DFT results

DFT (PBEsol) run on bare Ir(111), band of the bend of CH bonded to two C and Ir (the 3rd highest in wavenumber of 6 such; one mode per cell) at the reacting site after the step Pt(MeCp)Me3 → Pt(MeCp)Me2* + Me*, 1.0 nm² cell (remark: not checked against measurements; other bonds also changed, which the equation doesn't show; the product may have lower forms) finished: IR band intensity per simulation cell (electric field along the surface normal) = 0.1 km/mol
DFT (PBEsol) run on alpha-cristobalite SiO₂ (101) surface carrying 4.9 × 10¹⁴ single silanols/cm², band of the Si-O stretch of OH bonded to Si (mixed with the motion of the slab's own bonds; bend of OH bonded to Hf and Si; 6 modes per cell) at the reacting site after the step O-H* + Hf(OiPr)4 → O-Hf(OiPr)3* + iPrOH, cell covering 1.6 square nanometres (remark: not checked against measurements; another conformer than in r2SCAN+rVV10; the product may have lower forms; rough, from few k-points) finished: IR intensity per cell summed over both in-plane directions = 620 km/mol